DFT results

ZnScPO (space group R-3m, rhombohedral) | GGA-PBEsol | E_f -1.77 eV atom⁻¹
Zr2FeAl3 (space group R-3m) | HSE | calculated bandgap 0.00 eV
Zr4C2SbS (space group P-6m2) | r2SCAN-L | mean density of states in a window of roughly ±0.2 eV centred on E_F 0.395 states/eV per atom
Pd2InF8 (space group C2/m), +1% uniaxial strain along [010], other dimensions held | r²SCAN | softest optical mode frequency at q = 0 (negative if unstable) 69.28 1/cm
LiTa2 (space group P2_1/m, monoclinic), under 5 GPa | r²SCAN | mean density of states in a window of roughly ±0.2 eV centred on E_F 0.912 states/eV per atom
Pb3PtLa (space group I4mm, tetragonal) | N12 | mean atomic volume 28.3 Å3/atom
Cu2ScYTe4 (space group P2/m, monoclinic) | HSE | calculated smallest valence-to-conduction band gap at the same k-point 1.308 eV | m_h* (harmonic average over directions) 0.330 m₀
InAl4P4Sb (space group I-4, tetragonal) | evGW0@r2SCAN | calculated bandgap 2.23 eV